EV93 run on CrIr5 (#123), (110) surface plane, 3.8 Å thin film finished: density of states N(E) averaged over approximately E_F ± 0.2 eV = 1.855 states/eV per atom
HSE06+D3(BJ) run on NbTi2SnS8 (#5), atomically thin sheet, 2 monolayers finished: density of states N(E) averaged over approximately E_F ± 0.2 eV = 0.258 states/eV per atom
PBEsol run on WMoCr (P4/nmm), (100) surface, 6.1 Å film finished: density of states N(E) averaged over approximately E_F ± 0.2 eV = 1.236 states/eV per atom
HSE06 run on WRhPt3Ni (#63), (010) surface plane, 14.0 Å thin film finished: density of states N(E) averaged over approximately E_F ± 0.2 eV = 0.615 states/eV per atom